Simulation summary

clean adatom/rest-atom reconstructed Si(111)-(2×2) after uptake of 7.8 HCl/nm², reaction HCl(g) → HCl(surface, split or whole), lateral cell area of 1.53 nm²; RPBE//r2SCAN+rVV10 (remark: r2SCAN+rVV10 missed its lab check on metals; a rebuilt layer, which a real surface needn't reach); ΔE<sub>r</sub> averaged over coverage from 0 to this value: -1.30 eV; mean ΔE<sub>rxn</sub> from 5.9 nm⁻² up to this coverage: 0.04 eV
F/Pd(111) with 7.6 F atoms nm⁻² adsorbed on the originally clean surface, reaction 1/2 F2(g) → F(surface), lateral cell area of 0.79 nm²; r2SCAN+rVV10 (remark: this method missed its lab check; a rebuilt layer, which a real surface needn't reach; its electronic state is in doubt; r2SCAN+rVV10's magnetism here may be an artefact); ΔE<sub>r</sub> averaged over coverage from 0 to this value: -2.38 eV; mean ΔE<sub>rxn</sub> from 5.1 nm⁻² up to this coverage: -2.22 eV
initially bare Ag(100), after adsorbing 18.1 O per nm², reaction H2O(g) → O(surface) + H2(g), 1.33 nm² cell; r2SCAN+rVV10 (remark: this method missed its lab check; a rebuilt layer, which a real surface needn't reach; the slab may be too thin); ΔE<sub>r</sub> averaged over coverage from 0 to this value: 1.93 eV
β-Si3N4(10-10) with 4.5 NH2 and 4.5 NH per nm², after replacing 3.0 NH2 per nm² by Br, reaction NH2(surface) + HBr(g) → Br(surface) + NH3(g), 1.32 nm² cell; HSE06//r2SCAN+rVV10 (remark: not checked against measurements); ΔE<sub>r</sub> averaged over coverage from 0 to this value: -0.03 eV; mean ΔE<sub>rxn</sub> from 1.5 nm⁻² up to this coverage: 0.08 eV
rearranged configuration of a-InGaZnO<sub>4</sub> with surface OH after HCl adsorption at 5.2 molecules/nm², reaction HCl(g) → HCl(surface, split or whole), lateral cell area of 1.16 nm²; RPBE//r2SCAN+rVV10 (remark: not checked against measurements; a rebuilt layer, which a real surface needn't reach; one patch of a glass that a learned potential made); ΔE<sub>r</sub> averaged over coverage from 0 to this value: -0.95 eV; mean ΔE<sub>rxn</sub> from 3.4 nm⁻² up to this coverage: -1.01 eV
initially bare Cu2O(111), after adsorbing 7.3 HBr per nm², reaction HBr(g) → HBr(surface, split or whole), 1.24 nm² cell; RPBE//r2SCAN+rVV10 (remark: not checked against measurements; a rebuilt layer, which a real surface needn't reach); ΔE<sub>r</sub> averaged over coverage from 0 to this value: -1.08 eV; mean ΔE<sub>rxn</sub> from 4.8 nm⁻² up to this coverage: -0.51 eV
I-covered InP(110) at a coverage of 5.4 I atoms/nm², starting from the clean surface, reaction 1/2 I2(g) → I(surface), lateral cell area of 1.47 nm²; HSE06//r2SCAN+rVV10 (remark: r2SCAN+rVV10 missed its lab check on metals; a rebuilt layer, which a real surface needn't reach); ΔE<sub>r</sub> averaged over coverage from 0 to this value: -1.11 eV; mean ΔE<sub>rxn</sub> from 4.1 nm⁻² up to this coverage: -0.87 eV
(111) surface of CoSi<sub>2</sub>, terminated by a Si-Co-Si trilayer and initially bare, after adsorbing 3.6 Cl per square nanometre, reaction 1/2 Cl2(g) → Cl(surface), lateral cell area of 1.10 nm²; r2SCAN+rVV10 (remark: not checked against measurements); ΔE<sub>r</sub> averaged over coverage from 0 to this value: -2.24 eV; mean ΔE<sub>rxn</sub> from 0.9 nm⁻² up to this coverage: -2.28 eV